Computed values

Task: estimate the DFT-PBEsol result for In3PAs2 (I-4m2).
Answer: E − E(C2221 ordering) 1.632 meV per atom